[LDA] HfSSe stacked AbC BaC on a HfS₂ layer, its Se side down and S side up (Se-Hf-S), sites labeled bottom to top, uppercase for anions and lowercase for cations, strained to the same lattice parameter (remark: not checked against measurements): vacuum-aligned VBM (upper-side vacuum) = -5.737 eV, energy of the conduction band bottom with the top-side vacuum level set to zero = -5.475 eV
[r²SCAN+rVV10] 5-layer stack of InSe in AbbA BccB AbbA BccB CaaC stacking, sites labeled bottom to top, uppercase for anions and lowercase for cations (remark: not checked against measurements): valence band maximum with respect to the top-side vacuum level, at 0.07 of the Γ→K distance = -5.672 eV, layer-resolved VBM weight (layer 1, numbered bottom to top) = 10 %, layer-resolved VBM weight (layer 2, numbered bottom to top) = 24 %, layer-resolved VBM weight (layer 3, numbered bottom to top) = 32 %, layer-resolved VBM weight (layer 4, numbered bottom to top) = 24 %, layer-resolved VBM weight (layer 5, numbered bottom to top) = 10 %
[HSE06 on r²SCAN+rVV10 geometries] AgInP₂Se₆ monolayer, CuInP₂S₆ structure type, dipole-down state, relaxation started from a polar geometry (remark: not checked against measurements; it has no polar well): E_VBM(K) − E_vac (top side) = -5.971 eV, CBM at Γ vs. vacuum (top surface) = -4.118 eV
[rev-vdW-DF2] a 6-layer stack of BN in Ab Bc Ca Bc Ab Bc stacking, sites lettered from the bottom, anions in capitals (remark: not checked against measurements): vacuum-aligned VBM (upper-side vacuum) = -5.905 eV, energy of the conduction band bottom with the top-side vacuum level set to zero = -1.805 eV
[r²SCAN+rVV10] parallel heterobilayer of MgCl₂ on PtS₂ with AbC BcA stacking, sites labeled bottom to top, uppercase for anions and lowercase for cations, strained to the same lattice parameter (remark: not checked against measurements): valence band maximum with respect to the top-side vacuum level, at 0.25 of the Γ→K distance = -6.533 eV, layer-resolved VBM weight (layer 1, numbered bottom to top) = 98 %, layer-resolved VBM weight (layer 2, numbered bottom to top) = 2 %, CBM with respect to the top-surface vacuum level (at 0.46 of the distance from Γ to M) = -4.539 eV, share of the CBM partial charge density in layer 1 from the bottom = 99 %, share of the CBM partial charge density in layer 2 from the bottom = 1 %
[r²SCAN+rVV10] bilayer of HfSSe (S-Hf-Se from the bottom) in AbC BaC stacking, sites labeled bottom to top, uppercase for anions and lowercase for cations (remark: not checked against measurements): Γ-point valence band edge referenced to the upper vacuum level = -6.155 eV, layer-resolved VBM weight (layer 1, numbered bottom to top) = 11 %, layer-resolved VBM weight (layer 2, numbered bottom to top) = 89 %, E_CBM at M w.r.t. the vacuum above the top surface = -5.098 eV, share of the CBM partial charge density in layer 1 from the bottom = 100 %, share of the CBM partial charge density in layer 2 from the bottom = 0.00 %
[rev-vdW-DF2 with spin-orbit coupling] ZrSSe stacked AbC AcB on a ZrSe₂ layer, its Se side down and S side up (Se-Zr-S), sites labeled bottom to top, uppercase for anions and lowercase for cations, strained to the same lattice parameter (remark: not checked against measurements; rough, as the gap is nearly or fully closed): Γ-point valence band edge referenced to the upper vacuum level = -5.397 eV, layer-resolved VBM weight (layer 1, numbered bottom to top) = 99 %, layer-resolved VBM weight (layer 2, numbered bottom to top) = 1 %, E_CBM at M w.r.t. the vacuum above the top surface = -5.298 eV, share of the CBM partial charge density in layer 1 from the bottom = 0.00 %, share of the CBM partial charge density in layer 2 from the bottom = 100 %
[rev-vdW-DF2 with spin-orbit coupling] parallel heterobilayer of MgBr₂ on ZrSe₂ with AbC BcA stacking, sites labeled bottom to top, uppercase for anions and lowercase for cations, strained to the same lattice parameter (remark: not checked against measurements): Γ-point valence band edge referenced to the upper vacuum level = -5.553 eV, layer-resolved VBM weight (layer 1, numbered bottom to top) = 100 %, layer-resolved VBM weight (layer 2, numbered bottom to top) = 0.00 %, E_CBM at M w.r.t. the vacuum above the top surface = -5.229 eV, share of the CBM partial charge density in layer 1 from the bottom = 100 %, share of the CBM partial charge density in layer 2 from the bottom = 0.00 %
[optB86b-vdW] bilayer of GaSe-type GaInS2 (S-In-Ga-S from the bottom) on SnS2 in AbC AccA stacking, sites labeled bottom to top, uppercase for anions and lowercase for cations, strained to the same lattice parameter (remark: not checked against measurements): vacuum-aligned VBM (upper-side vacuum) = -6.224 eV, energy of the conduction band bottom with the top-side vacuum level set to zero = -5.019 eV
[LDA] bilayer of WSiGeN4 (N-Ge-N-W-N-Si-N from the bottom) on MoSi2N4 in AbBcBbA CbBaBbC stacking, sites labeled bottom to top, uppercase for anions and lowercase for cations, strained to the same lattice parameter (remark: not checked against measurements): vacuum-aligned VBM (upper-side vacuum) = -4.930 eV, energy of the conduction band bottom with the top-side vacuum level set to zero = -3.406 eV
[HSE06 on r²SCAN+rVV10 geometries] 4-layer GaSe slab in the AbbA/CaaC/AccA/CaaC stacking order, sites labeled bottom to top, uppercase for anions and lowercase for cations (remark: not checked against measurements): VBM with respect to the top-side vacuum level (at 0.08 of the way from Γ to M) = -5.733 eV, layer-resolved VBM weight (layer 1, numbered bottom to top) = 15 %, layer-resolved VBM weight (layer 2, numbered bottom to top) = 37 %, layer-resolved VBM weight (layer 3, numbered bottom to top) = 35 %, layer-resolved VBM weight (layer 4, numbered bottom to top) = 13 %, CBM at Γ vs. vacuum (top surface) = -3.599 eV
[optB86b-vdW] bilayer of GaSe-type Ga2SSe (S-Ga-Ga-Se from the bottom) on HfS2 in AbC BccB stacking, sites labeled bottom to top, uppercase for anions and lowercase for cations, strained to the same lattice parameter (remark: not checked against measurements): vacuum-aligned VBM (upper-side vacuum) = -6.003 eV, energy of the conduction band bottom with the top-side vacuum level set to zero = -5.008 eV